2H-WS2 [P63/mmc], +6.75% shear strain between [0001] and [1-100] by HSE06+D3 -> calculated band gap 1.65 eV [experiment: unstrained WS2 (layer-type, P63/mmc): band gap = 1.35 eV]
ordered In0.25Al0.75P [P-4m2], at 0.5 gigapascals by PBE0-1/3 -> calculated band gap 3.33 eV
spinel CdAl2O4 [Fd-3m] by evGW0@r²SCAN -> calculated band gap 5.18 eV
Ga2Al3P2Sb3 [R3m], at 1.5 gigapascals by HSE12s -> calculated band gap 1.05 eV
NaGaSe2O8 [C2/m] by HSE12s -> calculated band gap 5.55 eV
Ca2Ga4Se5S3 [P1] by DD-PBE0 -> calculated band gap 3.21 eV
Be5Ti [P6/mmm] by HISS -> calculated band gap 0.00 eV
Ti2CS [R3m], cell parameters taken from Hf2CS by SCAN -> calculated band gap 0.00 eV [experiment: unstrained Ti2CS (MAX phase, P63/mmc): band gap = 0 eV (a metal, no gap)]
HfMoGe2 [R-3m] by PBEsol+DMFT -> calculated band gap 0.00 eV
copper scandium oxide [Pna21], cell parameters taken from CuGaO2 by HSE -> calculated band gap 2.65 eV [experiment: unstrained CuScO2 (phase not stated): optical gap = 3.3 eV]
In2MnHgF6 [Fm-3m] by OFR2 -> calculated band gap 1.04 eV
Cu3SbS4 [P-43m] by WC -> calculated band gap 0.00 eV [experiment: Cu3SbS4 (famatinite, I-42m): band gap = 0.74 eV (298 K)]
AgRu7 [P4/mmm] by r²SCAN+SOC -> calculated band gap 0.00 eV
CdZnGe [Cmcm] by HISS -> calculated band gap 0.00 eV
dibarium germanate [Ama2], cell parameters taken from Sr2GeO4 by HSE -> calculated band gap 5.66 eV
zincblende aluminium arsenide by RS-DDH -> calculated band gap 2.13 eV [experiment: band gap = 2.23 eV (zincblende, 0 K)]
BaSrB2Se5 [P1] by RS-DDH -> calculated band gap 3.52 eV
SnMgSe2 [P63mc] by DD-PBE0 -> calculated band gap 1.57 eV
Na2PbGeSe4 [Cm], +2.25% biaxial strain in the (010) plane, other dimensions held by PBEsol+D3(BJ) -> calculated band gap 1.31 eV
BaBiO2Br [I4mm], cell parameters taken from BaBiO2I by evGW0@r²SCAN -> calculated band gap 2.90 eV
KSnHI2 [P21/m], cell parameters taken from KSnFI2 by vdW-DF2 -> calculated band gap 2.25 eV
Te [P3121], -0.5% uniaxial strain along [0001] by GW (G0W0@r²SCAN) -> calculated band gap 1.10 eV [experiment: unstrained Te (P3121): band gap = 0.33 eV (298 K)]
Ga3AlAsSb2P [Pm] by HSE -> calculated band gap 0.96 eV
RbAgCdTe2 [I-4m2], cell parameters taken from RbNaCdTe2 by HSE -> calculated band gap 1.42 eV